Task: estimate the r2SCAN+rVV10 result for monoclinic Cu₂PuSe₄Tl₂ (space group C2/m).
Answer: ΔHf -0.81 eV/atom

Q: What does DFT-r2SCAN give for cubic AlLiPdSc (space group F4̄3m)?
A: The CIE L* is 72, the a* (CIELAB colour) is 11, the b* is -7 and the C* is 13.

Task: estimate the DFT-r2SCAN result for ScHfPd4Ga2 (space group P-6m2).
Answer: cell volume per atom 16.9 Å³ per atom

Q: What does DFT-r2SCAN give for tetragonal YCmV₂O₈ (space group I4̄m2)?
A: The ab-plane effective electron mass is 1.3 m_0 and the electron effective mass along [001] is 0.95 m_0.